Calculated properties

single C atom adsorbed on monolayer MoTe2; r2SCAN+rVV10 (remark: this method missed its lab check on barriers; the adatom is metastable, as it's lower once it enters or rearranges the surface; it may sink or react before it hops; assumes that the spin changes freely along the path); Ed (hopping, easiest direction) 1.719 eV
a single In adatom on Cu(110); r2SCAN+rVV10 (remark: this method missed its lab check on barriers); Ed (hopping, easiest direction) 0.212 eV; ΔE_hop, second easiest direction 0.717 eV; activation barrier for atomic exchange between the adatom and the surface layer 0.321 eV
isolated Mo adatom on one Ru layer pseudomorphic with W(110); RPBE (remark: not checked against measurements; the clean slab's structure differs between functionals; the added element's arrangement is assumed); Ed (hopping, easiest direction) 0.688 eV; activation barrier for atomic exchange between the adatom and the surface layer 0.703 eV
a single H adatom on Ag(100); r2SCAN+rVV10 (remark: this method missed its lab check on barriers); Ed (hopping, easiest direction) 0.062 eV